Computed values

Q: What does r²SCAN+rVV10 give for triclinic PtSnO6C (P1, triclinic)?
A: The net spin moment is 0.00 μB per atom.

Q: What does hybrid DFT (HSE06) give for La4Tc3O12 (R-3)?
A: The net spin moment is 0.00 μB per atom.

Task: estimate the r²SCANh result for triclinic RuAg2CO2F6 (P-1, triclinic).
Answer: V/N 16.4 A^3/atom

Q: What does AFQMC on cohesion (against r²SCAN) give for tetragonal AlLi2BO4 (I-4, tetragonal)?
A: The AFQMC correction to E_coh is 0.01 eV/atom.

Q: What does DFT (r2SCAN) give for orthorhombic InLi4O2 (Immm, orthorhombic)?
A: The V/N is 11.5 A^3/atom.

Q: What does DFT (r2SCAN) give for tetragonal Ba2Ge2Bi (P4/mbm, tetragonal)?
A: The V/N is 32.5 A^3/atom.

Q: What does r²SCAN+U give for monoclinic V2TiO6 (C2/m, monoclinic)?
A: The density is 3.90 g cm⁻³ and the ΔE vs. competing phases is 8 meV/atom.

Q: What does hybrid DFT (HSE06) give for orthorhombic RuGa2O6 (Pna2_1, orthorhombic)?
A: The E_form is -1.32 eV/atom.

Task: estimate the r²SCAN+U result for hexagonal Sc2FeCuO5 (P6_3/mmc, hexagonal).
Answer: stabilisation energy of spiral magnetic order with respect to the lowest-energy collinear order 14.9 meV per magnetic atom, pitch length of the magnetic spiral 5 Å, spin-spiral turn angle between the closest neighbors that turn, measured from collinear alignment 60 degrees and spin-spiral rotation angle per unit length 733 ° per nm

Q: What does r²SCAN+U give for FeCrMoO6 (P21/c)?
A: The incompressibility is 175 GPa.

Q: What does DFT (r2SCAN) give for orthorhombic ScCu3O3 (Pnna, orthorhombic)?
A: The net spin moment is 0.00 μB per atom.

Task: estimate the r²SCAN+U result for orthorhombic V2ZrO5 (Cmc2_1, orthorhombic).
Answer: V/N 12.4 A^3/atom

Q: What does DFT (r2SCAN) give for the (10-10) facet of hexagonal Fe2Th (P6_3/mmc, hexagonal)?
A: The WF is 2.86 eV.

Task: estimate the r²SCAN+rVV10 result for ScTiSbO6 (P321).
Answer: V/N 11.1 A^3/atom

Q: What does DFT (r2SCAN) give for MgZn7Co16S32 (P-43m)?
A: The shear modulus μ is 60 GPa and the Young's modulus of elasticity is 154 GPa.

Task: estimate the DFT (r2SCAN) result for orthorhombic Al2CoSi (Pna2_1, orthorhombic).
Answer: net spin moment 0.00 μB per atom

Q: What does r²SCAN+U give for triclinic Ti2Fe3SiO10 (P1, triclinic) (remark: not an altermagnet)?
A: The current spin polarization along the optimal direction is 0.00 %, the maximal altermagnetic spin-splitting energy is 0.00 eV and the avg. altermagnetic splitting ΔE_avg is 0.000 eV.

Q: What does DFT (r2SCAN) give for tetragonal niobium dioxyfluoride (P4_2/m, tetragonal)?
A: The E_form is -2.95 eV/atom.

Task: estimate the r²SCAN+rVV10 result for triclinic TiZnSb2O6 (P-1, triclinic).
Answer: density 5.57 g cm⁻³, ΔE vs. competing phases 19 meV/atom and E_coh 4.99 eV/atom

Q: What does DFT (r2SCAN) give for trigonal BiAuW5 (P3m1, trigonal)?
A: The V/N is 18.6 A^3/atom.

Task: estimate the DFT (r2SCAN) result for orthorhombic InZn2Co (Pnma, orthorhombic).
Answer: V/N 15.2 A^3/atom

Task: estimate the r²SCAN+rVV10 result for NiHfSe4 (P2/m).
Answer: V/N 21.6 A^3/atom

Task: estimate the DFT (r2SCAN) result for monoclinic NiBa2As2 (C2/m, monoclinic).
Answer: E_form -0.96 eV/atom

Q: What does r²SCAN+rVV10 give for orthorhombic Ru2ZrO7 (Cmmm, orthorhombic)?
A: The V/N is 12.5 A^3/atom.

Task: estimate the DFT (r2SCAN) result for orthorhombic OsTc4Re4Ge (Amm2, orthorhombic).
Answer: density 16.19 g cm⁻³, E_coh 6.74 eV/atom and Fermi-level density of states 0.631 per eV per atom

Task: estimate the DFT (r2SCAN) result for Ba2RhO5 (Pnma).
Answer: spin-spiral rotation angle per unit length 269 ° per nm, pitch length of the magnetic spiral 13 Å and spin-spiral turn angle between the closest neighbors that turn, measured from collinear alignment 77 degrees

Task: estimate the DFT (r2SCAN) result for tetragonal Fe2BaS4 (I422, tetragonal).
Answer: E_form -1.17 eV/atom

Q: What does DFT (r2SCAN) give for Sn4Si (I41/a)?
A: The E_form is 0.07 eV/atom.

Task: estimate the r²SCAN+rVV10 result for the (011) surface of NaHgBi (Pnma) (remark: perhaps lowered by a distortion).
Answer: surface energy 0.36 J m-2

Task: estimate the r²SCAN+rVV10 result for triclinic Li24Zr6O29 (P1, triclinic).
Answer: ΔE vs. competing phases 36 meV/atom

Q: What does DFT (r2SCAN) give for Ba2CrRuO6 (P-6m2)?
A: The E_form is -2.40 eV/atom.

Q: What does r²SCAN+U give for triclinic V4SrO10 (P-1, triclinic)?
A: The V/N is 12.8 A^3/atom.